Computed values

bare W(110) versus amorphous Si3N4 with 4.3 NH2 and 4.3 NH per nm², initial uptake of tricarbonyl(cycloheptatriene)molybdenum after the inhibitor acetic acid (100 Pa; a full layer wherever it stays), precursor at 10 Pa by transition-state theory on r²SCAN+rVV10 (no better than guessing on published processes) (remark: this method missed its lab check on sticking probabilities; first steps on ideal surfaces, not a film's selectivity; one patch of a glass that a learned potential made; the slab has a lower form; this approach missed its lab check on selectivity; uptake on Si3N4 is rough; uptake on W(110) is rough) -> log10[uptake rate on W(110) / uptake rate on Si₃N₄] at 150 °C -2.9, log10[uptake rate on W(110) / uptake rate on Si₃N₄] at 250 °C -3.0, log10[uptake rate on W(110) / uptake rate on Si₃N₄] at 350 °C -3.1